Simulation summary

crystal; symmetry; system; theory; remark; result
NbMo2S3Se3; P3m1; +1% uniaxial strain along [1-100]; r2SCAN-L; -; theoretical energy band gap 0.00 eV
HgZn5S5Se; P3m1; -; PET-MAD-S 1.6 (machine-learned potential); -; lowest optical phonon frequency at Γ (imaginary shown as negative) 25.21 cm-1
Mo1 S2 Se2 Ti1; P3m1; [11-20] axis strained uniaxially by +1.5%; GFN1-xTB (tight binding); doubtful: it relaxed to a cell whose proportions differ from the given one's by over 8%; V/N 18.7 Å3/atom
Ni3Ge; Fm-3m; -; PBEsol; -; V/N 11.0 Å3/atom
Mg2CdPbSeTe3; Pm; -; PBEsol; -; formation energy from the elements -0.58 eV/atom
Co5 Fe1 Zn2; I4/mmm; -; PBEsol; -; "cell parameter a 3.932 Å; unit-cell parameter c 11.46 Å; D_calc 9.019 g/cm^3; mean nearest-neighbour (NN) spacing 2.408 Å"
Ag3 Au2; R-3m; -; EAM (force field); -; V/N 16.8 Å3/atom
D019 Fe3Ga; P63/mmc; uud spin arrangement; r2SCAN; doubtful; energy relative to the FM-initialized state 346.9 meV per Fe atom
Ag1 Cu1 Ge1 Hg1 Se4; Ama2; [100] axis strained uniaxially by +2.4%; WC; -; density of states N(E) averaged over approximately EF ± 0.4 eV 0.429 states/eV per atom
Hf4 Pb1 Se8 Te2; P3m1; -; rev-vdW-DF2; -; density of states N(E) averaged over approximately EF ± 0.4 eV 0.233 states/eV per atom
Fe2 Ni1 Se4; C2/m; -; LDA+SOC; -; "density of states N(E) averaged over approximately EF ± 0.2 eV 1.029 states/eV per atom; largest on-site spin moment 1.918 μB; largest magnitude of the atomic orbital moment μL 0.081 μB"
B4 Ga1 Mg1; P6/mmm; -; HSE12; -; theoretical energy band gap 0.00 eV
KBrF6; R-3m; -; RS-DDH; -; theoretical energy band gap 7.01 eV
Ag3 Sn5; Cm; -; PBEsol; -; V/N 23.2 Å3/atom
CuCNS; P63mc; -2.4% uniaxial strain along [1-100], other dimensions held; PBEsol; -; "lowest optical phonon frequency at Γ (imaginary shown as negative) 20.17 cm-1; average electronic part of the relative permittivity 5.088; n∞ (orientational average) 2.256"
Ag1 Cu2 In1 Pd2; P-6m2; -; HSE12s; -; density of states N(E) averaged over approximately EF ± 0.2 eV 0.238 states/eV per atom
Pd1 S1; P63/mmc; -2% equibiaxial strain in (0001); PBEsol; -; strain perpendicular to the (0001) plane 2.427 %
Al1 Fe2 Nb1; P4/mmm; -; HSE06; -; formation energy from the elements 0.19 eV/atom
Al2 B2 P3 Sb1; P3m1; constrained to the Al2B2P3As lattice; r2SCAN+SOC; -; density of states N(E) averaged over approximately EF ± 0.2 eV 0.219 states/eV per atom
HfNi6Ge6; P6/mmm; -; r2SCAN; -; K0 168 GPa
BaGeS2O8; R-3m; -; MACE-MPA-0 (machine-learned potential); without LO-TO splitting; highest-frequency Γ mode without LO–TO splitting 1136 cm-1
Bi1 K5 O5; C2/m; -; PBEsol; doubtful; direction-averaged hole mass mh (harmonic mean) 5.615 mₑ
Al1 As5 B4; Imm2; -; MACE-MPA-0 (machine-learned potential); -; formation energy from the elements 0.03 eV/atom
Cl6 In1 Pb1 Sc1; P312; -; r2SCAN; -; formation energy from the elements -1.74 eV/atom